First-principles data

At the HSE03 level, SiS2-type BeCl2 ((001) in-plane biaxial strain of +1.2%) shows a calculated minimum direct energy gap of 7.947 eV.